DFT results

formula	system	functional	closest C(ads)–Rh(surf) contact [Å]	closest H(ads)–Rh(surf) contact [Å]	longest Rh–C bond in the adsorbed species [Å]	longest C–C bond in the adsorbed species [Å]
Rh(CH2CHCH2)3 on NH/Rh(111) at a precoverage of 3.8 NH/nm²	1.57 nm² surface supercell	rev-vdW-DF2	2.11	2.01	2.21	1.47